DFT results

| formula | space group | method | incompressibility [GPa] |
|---|---|---|---|
| Ti4GeCSn2 | Pm, No. 6 | PET-OMat-S (machine-learned potential) | 8 |